DFT results

## Rb₂HgO₂ (space group I4/mmm)
r2SCAN+rVV10 results
net magnetic moment μ: 0.0 μB/atom

## CsCrCl₃ (space group C2/c)
r2SCAN+U results
computed bandgap energy: 1.7 eV

## CrTa₃O₆ (space group P6₃/mcm)
DFT (PBE) results
average volume per atom: 12 Å3/atom

## KPF6 (space group P63/m)
HSE06 hybrid DFT results
computed bandgap energy: 9.9 eV